{"formula": "LaCuAu4Ga2", "sg": "R-3m", "xc": "DFT (r2SCAN)", "electronic density of states N(EF) with SO coupling [per eV per atom]": 0.35}